Computed values

We ran r²SCAN on HSE06 geometries on Ca on Al's site next to O on N's site in wurtzite AlN (P63mc) (charge +1, spin 1/2, about C1 symmetry, nucleus: Al with 4 N at 1.86 to 1.94 Å, 1.94 Å from the atom with the most spin) (remark: the isotropic part lacks core polarization) and found that its isotropic ²⁷Al hyperfine coupling a is -21.3 MHz and its axial ²⁷Al hyperfine coupling b (A∥ = a + 2b) is 0.80 MHz.